Calculated properties

[ωB97M-V/SMD//B3LYP-D4] intermediate in the aqueous cleavage of the Si-O bond of Si(OH)3-OAs(OH)2 (a cluster model of arsenic-doped oxide) by HO2⁻ (keeping its O-O bond), 3 further explicit waters, etchant at 1 mol/L, associative path; at this point: adduct: Wiberg bond index (WBI) for the Si-O bond to the departing group = 0.65, q_IAO(central Si) = 1.83 e, charge of the departing O atom in the intrinsic atomic orbital basis = -0.94 e
[r2SCAN with semicore states] amorphous InGaZnO_x (In/Ga/Zn molar ratio 2/1/3), O atom (bonded to 2 In and 1 Zn at 1.98 to 2.09 Å), defect-free quenched configuration #5 (remark: such values missed their lab check; a learned potential made the glass): nuclear quadrupole coupling constant C_Q of ¹⁷O = 4.97 MHz
[LAK on r2SCAN geometries] a-In-Zn-O (cation ratio In:Zn = 2:1), O atom (bonded to 3 In and 1 Zn at 1.90 to 2.25 Å), defect-free quenched configuration #6 (remark: such values missed their lab check; a learned potential made the glass): nuclear quadrupole coupling constant C_Q of ¹⁷O = 1.47 MHz
[optB88-vdW//rev-vdW-DF2] CH3F adsorbed on Al-terminated NiAl(100) (remark: the same calculation in rev-vdW-DF2 missed its lab check on binding energies): Gibbs adsorption energy within the harmonic approximation at 200 °C and 10 Pa = 0.62 eV, Gibbs adsorption energy within the harmonic approximation at 300 °C and 10 Pa = 0.83 eV, Gibbs adsorption energy within the harmonic approximation at 400 °C and 10 Pa = 1.03 eV
[DFT-r2SCAN] amorphous InGaZnO_x (In/Ga/Zn molar ratio 1/1/2), O atom (bonded to 1 Ga and 3 Zn; 3.55 Å from the defect) at an O vacancy holding one H (charge -1; as H on metal; the missing O was bonded to 1 Ga and 2 Zn; nearest metals Zn at 1.6 Å, Ga at 1.7 Å, Zn at 2.1 Å, Zn at 3.2 Å and Ga at 3.3 Å) (remark: not checked against measurements; a learned potential made the glass; it may ionize in a larger cell; metals trap two of the electrons, and in HSE06 such forms are almost never as stable as charge +1; without the cell's charged background, about 0.2 eV higher per unit of positive charge; with the core hole its sign may differ): initial-state O 1s core-level binding energy shift relative to the O average in the defect-free film = 0.15 eV, O 1s BE shift (initial state only, same atom, defective minus pristine) = -0.02 eV
[DFT-HSE06] baddeleyite-type HfO2, substitutional indium on the hafnium site adjacent to a hydrogen interstitial defect (In(Hf)–H(i)), charge +1, spin 1/2, about C1 symmetry, nucleus: Hf with 7 O at 2.05 to 2.27 Å, 2.11 Å from the atom with the most spin (remark: the isotropic part lacks core polarization): principal component of A(¹⁷⁷Hf) with the smallest absolute value = -15.1 MHz, hafnium-177 hyperfine interaction tensor eigenvalue with the middle absolute value = -15.7 MHz, ¹⁷⁷Hf HFC principal value A_ii (greatest in magnitude) = -17.4 MHz
[PBEsol ΔSCF on r2SCAN+rVV10 geometries] hydroxylated α-Al2O3(0001) surface with 15.3 bridging OH groups per nm², Al atom (bonded to 3 Cl, and to 3 O of the surface) of intact adsorbed Al2Cl6, coverage = 0.73/nm2 (remark: its lab check passed, but had no case like this; partly dissociated, with a bond stretched by over 18%; its calibration, in a metal, may not carry over): Al 2p3/2 core ionization energy (relative to the vacuum level of the surface with no adsorbate, calibrated using one experimental peak) = 78.77 eV
[r2SCAN+rVV10] the 180° domain wall on (010) in polar orthorhombic (Pca21) Hf0.944Y0.028Nb0.028O2, with the tetragonal pattern kept and the polar layers in register, one random arrangement of 216 sites: a-axis lattice constant of the single-domain state = 5.236 Å, lattice constant b (of a single domain) = 5.025 Å, c (single domain) = 5.049 Å
[DFT-r2SCAN] diffusion of the pair of substitutional Ta and a vacancy on Al sites in bulk Al3Sc (remark: this method missed its lab check): migration barrier E_m = 1.56 eV
[RPBE + a Boltzmann size-effect model] Lu2Au2In (space group P4/mbm), (111) top surface, current in that plane and perpendicular to [10-1], single crystal with fully diffuse surfaces (remark: not checked against measurements; its bulk resistivity comes from a calculation that missed its lab check; the phonons aren't converged; the lattice has imaginary phonons at 295 K in one or more functionals): resistivity of a 5 nm wide square wire at 295 K = 98.2 uOhm cm, resistivity of a 10 nm wide square wire at 295 K = 73.2 uOhm cm, resistivity of a 20 nm wide square wire at 295 K = 61.5 uOhm cm
[ωB97M-V//r2SCAN+rVV10] SnF4(001), reaction Sn* + F* + Hdmae(g) → Sn(dmae)* + HF(g) (dmae = 2-dimethylaminoethoxide) at a top Sn atom (originally bonded to 6 F), 1.65 nm² cell (remark: not checked against measurements): reaction energy of ligand uptake = -1.48 eV
[HSE06 on r2SCAN geometries] amorphous InGaZnO_x (In/Ga/Zn molar ratio 3/1/2), O atom (bonded to 2 In and 1 Zn; 2.65 Å from the defect) at an O vacancy (charge +2; the missing O was bonded to 1 In, 1 Ga and 1 Zn; nearest metals Zn at 1.8 Å, Ga at 2.0 Å, In at 2.6 Å, In at 3.3 Å and In at 3.4 Å) (remark: such values missed their lab check; a learned potential made the glass; the structure isn't a minimum in HSE06): nuclear quadrupole coupling constant C_Q of ¹⁷O = 4.98 MHz
[ωB97M-V/SMD//B3LYP-D4] the aqueous oxidation of the Si-Ge bond of Si(OH)F2-GeH3 (a cluster model of SiGe) by HO2⁻, 3 further explicit waters, etchant at 1 mol/L, multistep oxidation (remark: this method missed its lab check; the change with temperature is unreliable; another of the molecules may react from a side branch more easily; rough, as its top isn't a saddle; ωB97M-V's barriers for Ge and SiGe are far above those from measured etch rates): free energy of activation ΔG_act (80 °C, max. rise from reactants or any prior minimum) = 48.3 kJ mol⁻¹, common logarithm of the transition-state theory (TST) rate per bond per second in 1 molar etchant at 80 °C = 5.7
[DFT-r2SCAN] Hf0.5Zr0.5O2 (monoclinic, P21/c) with an Se anion-site fraction of 6.25%, no applied stress, one SQS realization with cell contents Hf16Zr16O60Se4 (remark: not checked against measurements): energy above the polar orthorhombic phase (Pca2_1) = -85.9 meV per formula unit
[PBE0-D3(BJ)//ωB97X-D3(BJ)] vapor-phase conversion of AlH(CH3)2 and SnCl4 into AlH(CH3)Cl and Sn(CH3)Cl3 by exchange of ligands (remark: not checked against measurements): H(TS) − H(separated reactants) at 298 K on the singlet (S = 0) surface = -8.8 kJ mol⁻¹
[HSE06+D3(BJ)] interstitial hydrogen close to the interface of a-SiO2 on 1L MoS2, 0.4 Å into the monolayer MoS2 from interface 2, bonded to 1 O at charge +1, bonded to 1 S at charge -1, Fermi level at the VBM of monolayer MoS2, against H2 molecules (remark: one site in one model; its depth differs with its charge; not checked against measurements): E_f (q = +1) = -0.11 eV